First-principles data

formula & symmetry & functional & average volume per atom [A^3/atom] \\
\hline
Pt2NiGa & P4/mmm & SCAN & 13.3 \\
Zr$_3$Sr$_2$O$_8$ & C2/m & DFT (PBEsol) & 15.1 \\